Computed values

compound & space group & system & theory & result \\
\hline
ZrNF(100) surface & P2$_{1}$/c & - & r2SCAN+rVV10 & surface energy 1.00 J/m² \\
Ni$_{6}$CuZnN$_{2}$(100) surface & Pm-3m & spin-restricted & PBEsol & surface energy 1.68 J/m² \\
NiMn$_{2}$TiO$_{6}$ & R3 & - & r2SCAN+U & shear modulus 95 GPa; Young's modulus 246 GPa \\
In$_{2}$Ti$_{8}$N$_{9}$ & R-3m & - & r2SCAN & volume 11.1 Å³ per atom \\